{"compound": "Cs2NaFeH6", "space_group": "P-3m1", "method": "DFT (PBEsol)", "remark": "without LO-TO splitting", "highest Γ-point phonon frequency [cm^-1]": 1653}
{"compound": "PtNi₂Cu₃", "space_group": "R3̄m", "method": "MACE-MPA-0 (machine-learned potential)", "remark": "without LO-TO splitting", "highest Γ-point phonon frequency [cm^-1]": 249}